HSE06 + Boltzmann transport with a constant mean free path run on Co2PdTa4Se12 (C2/m, No. 12), DFT-r2SCAN optimised structure, b0 < a0 < c0 (remark: not checked against measurements; without dispersion, so weakly bound layers or chains may lie too far apart; its Fermi surface is small, so slight doping could change this greatly; this method found a gap on its coarse mesh, which may be false) finished: orbital contribution to the transverse MR ratio (3-axis avg., B·λ = 100 T·nm) = 6.3 %, orbital contribution to the transverse MR ratio (3-axis avg., B·λ = 1000 T·nm) = 200 %, longitudinal orbital magnetoresistance Δρ/ρ at Bℓ = 100 T nm, averaged over three axes = 2.1 %, longitudinal orbital magnetoresistance Δρ/ρ at Bℓ = 1000 T nm, averaged over three axes = 38 %
HSE06 + Boltzmann transport with a constant mean free path run on CaCuSn (Imm2), r2SCAN structure, axes a < c < b (remark: not checked against measurements) finished: orbital contribution to the transverse MR ratio (3-axis avg., B·λ = 100 T·nm) = 3.0 %, orbital contribution to the transverse MR ratio (3-axis avg., B·λ = 1000 T·nm) = 91 %, longitudinal orbital magnetoresistance Δρ/ρ at Bℓ = 100 T nm, averaged over three axes = 1.3 %, longitudinal orbital magnetoresistance Δρ/ρ at Bℓ = 1000 T nm, averaged over three axes = 26 %